Computed values

Compound	Symmetry	Case	Functional	Remark	Transverse orbital magnetoresistance ratio averaged over three axes for field times mean free path of 100 T nm [%]	Transverse orbital magnetoresistance ratio averaged over three axes for field times mean free path of 1000 T nm [%]	Orbital Δρ_∥/ρ_0 averaged over three axes at Bℓ = 100 T·nm [%]	Orbital Δρ_∥/ρ_0 averaged over three axes at Bℓ = 1000 T·nm [%]
CaAl₂Ge₂	No. 164	r2SCAN-relaxed structure	HSE06 + Boltzmann transport with a constant mean free path	not checked against measurements; its Fermi surface is small, so slight doping could change this greatly	7.1	290	2.1	20
orthorhombic PtBi₂	-	relaxed using the r2SCAN functional, a the shortest axis and c the longest	PBEsol + Boltzmann transport with a constant mean free path	not checked against measurements; without dispersion, so weakly bound layers or chains may lie too far apart	5.2	120	2.4	30